{"formula": "In3Al2P4Sb", "sg": "Imm2, no. 44", "case": "ε_[100] = -0.8%, uniaxial", "xc": "SevenNet-0 (machine-learned potential)", "min. optical phonon freq. at Γ (imag. as negative) [cm-1]": 43.46}
{"formula": "La2O2ClBr", "sg": "P4mm, no. 99", "xc": "DFT (PBEsol)", "min. optical phonon freq. at Γ (imag. as negative) [cm-1]": 95.34, "average high-frequency dielectric constant": 4.666, "orientationally averaged refractive index in the long-wavelength limit": 2.160, "Δn (ne − no)": -0.053}
{"formula": "Pb2Mg2STe2Se", "sg": "Amm2, no. 38", "xc": "r2SCAN meta-GGA", "min. optical phonon freq. at Γ (imag. as negative) [cm-1]": -43.38}
{"formula": "Hf2Zr2O", "sg": "P-3m1, no. 164", "xc": "SevenNet-l3i5 (machine-learned potential)", "min. optical phonon freq. at Γ (imag. as negative) [cm-1]": 56.93}
{"formula": "PdZnAgCu", "sg": "P4mm, no. 99", "xc": "PET-OMAD-S (machine-learned potential)", "min. optical phonon freq. at Γ (imag. as negative) [cm-1]": 126.5}
{"formula": "Ba2Cu3", "sg": "R-3m, no. 166", "xc": "MACE-MPA-0 (machine-learned potential)", "min. optical phonon freq. at Γ (imag. as negative) [cm-1]": 56.44}
{"formula": "tetradymite (Bi2Te2S)", "sg": "R-3m, no. 166", "xc": "HSE06+D3(BJ)", "min. optical phonon freq. at Γ (imag. as negative) [cm-1]": 40.72}
{"formula": "Cd3Se2Te", "sg": "I-4m2, no. 119", "xc": "DFT (PBEsol)", "min. optical phonon freq. at Γ (imag. as negative) [cm-1]": 36.16, "Tr(κL)/3 at 300 K [W/m-K]": 4.420, "phonon thermal conductivity κph in the plane normal to c at 300 K [W/m-K]": 4.788, "average lattice thermal conductivity of the isotopically pure crystal at 300 K [W/m-K]": 4.482}
{"formula": "NaTl2AlF6", "sg": "Fm-3m, no. 225", "xc": "WC", "min. optical phonon freq. at Γ (imag. as negative) [cm-1]": 49.43}
{"formula": "Ge2Y2S5", "sg": "P-3m1, no. 164", "xc": "rVV10", "min. optical phonon freq. at Γ (imag. as negative) [cm-1]": -79.08}
{"formula": "ordered CaS0.5Te0.5", "sg": "R3m, no. 160", "xc": "DFT (PBEsol)", "min. optical phonon freq. at Γ (imag. as negative) [cm-1]": 31.72}
{"formula": "ScCo2Al", "sg": "Fm-3m, no. 225", "case": "in the ScCo2Sn lattice", "xc": "HSE06 hybrid DFT", "remark": "doubtful", "min. optical phonon freq. at Γ (imag. as negative) [cm-1]": 130.2}
{"formula": "Cs2Bi2O5", "sg": "P1, no. 1", "case": "ε_[100] = -1.5%, uniaxial", "xc": "DFT (PBEsol)", "min. optical phonon freq. at Γ (imag. as negative) [cm-1]": 37.68, "average high-frequency dielectric constant": 4.527, "orientationally averaged refractive index in the long-wavelength limit": 2.128}
{"formula": "Y2NS", "sg": "R3m", "xc": "HSE06 hybrid DFT", "min. optical phonon freq. at Γ (imag. as negative) [cm-1]": 148.9}
{"formula": "SrZn2O3", "sg": "Cmmm, no. 65", "xc": "r2SCAN meta-GGA", "min. optical phonon freq. at Γ (imag. as negative) [cm-1]": -97.80}
{"formula": "In2O3", "sg": "P63/mmc, no. 194", "case": "at 6 GPa", "xc": "DFT-LDA", "min. optical phonon freq. at Γ (imag. as negative) [cm-1]": 62.27}